According to r²SCAN+rVV10, a short-circuited TiN(111)/ZrO₂(001)/TiN(111) capacitor with a polar Pca2_1 film and Ti-terminated electrodes (8 cation planes thick, rock-salt TiN strained to fit the film, abrupt single-domain model, polarization counted from cubic fluorite, with 1/2 O added for each outermost cation at its top interface, polarized toward the top interface, planes counted from the interface that the polarization points away from) (remark: not checked against measurements) has a Bader charge averaged over the cations in cation plane 7 of 2.54 e and a Bader charge averaged over the cations in cation plane 8 of 2.29 e.
According to r²SCAN+rVV10, a short-circuited stack of SrO-terminated SrRuO₃(001) bottom electrode, tetragonal P4mm BaTiO₃ (001) film and Ir(001) top electrode (17 cation planes thick, ending in TiO2, cubic perovskite SrRuO3 and fcc Ir strained to fit the film, abrupt single-domain model, polarized away from the top interface, reached by spontaneous reversal from the opposite polarity, planes counted from the interface that the polarization points away from) (remark: not checked against measurements) has a Bader charge averaged over the cations in cation plane 7 of 2.29 e, a Bader charge averaged over the cations in cation plane 8 of 1.56 e, a Bader charge averaged over the cations in cation plane 9 of 2.29 e, a Bader charge averaged over the cations in cation plane 10 of 1.56 e, a Bader charge averaged over the cations in cation plane 11 of 2.29 e and a Bader charge averaged over the cations in cation plane 12 of 1.56 e.
According to r²SCAN+rVV10, a shorted capacitor of wurtzite Al0.67Sc0.33N (0001) between Ru(0001) electrodes (8 cation planes thick, ordered alloy with zigzag chains of the rarer cation, hcp Ru strained to fit the film, abrupt single-domain model, with 2/3 N added for each outermost cation at its top interface, polarized away from the top interface, planes counted from the interface that the polarization points away from) (remark: not checked against measurements) has a Bader charge averaged over the cations in cation plane 7 of 2.23 e and a Bader charge averaged over the cations in cation plane 8 of 2.13 e.
According to r²SCAN+rVV10, a shorted capacitor of tetragonal (P4mm) BaTiO3 (001) between Pt(001) electrodes (17 cation planes thick, ending in BaO, fcc Pt strained to fit the film, abrupt single-domain model, with Pb in place of all the outermost cations at its top interface, polarized toward the top interface, planes counted from the interface that the polarization points away from) (remark: not checked against measurements) has a Bader charge averaged over the cations in cation plane 7 of 1.56 e, a Bader charge averaged over the cations in cation plane 8 of 2.29 e, a Bader charge averaged over the cations in cation plane 9 of 1.56 e, a Bader charge averaged over the cations in cation plane 10 of 2.29 e, a Bader charge averaged over the cations in cation plane 11 of 1.56 e and a Bader charge averaged over the cations in cation plane 12 of 2.29 e.
At the r²SCAN+rVV10 level, tetragonal-phase (P4mm) PbTiO₃(001) with RuO₂-terminated SrRuO₃(001) top and bottom contacts shorted together (PbO-terminated film of 17 cation planes between cubic perovskite SrRuO₃ electrodes strained to fit it, abrupt single-domain, a full La layer substituting the film's top terminal cations, P pointing toward the bottom electrode, counting from the top interface) (remark: not checked against measurements) shows a Bader charge averaged over the cations in cation plane 7 of 1.43 e, a Bader charge averaged over the cations in cation plane 8 of 2.30 e, a Bader charge averaged over the cations in cation plane 9 of 1.43 e, a Bader charge averaged over the cations in cation plane 10 of 2.30 e, a Bader charge averaged over the cations in cation plane 11 of 1.43 e and a Bader charge averaged over the cations in cation plane 12 of 2.30 e.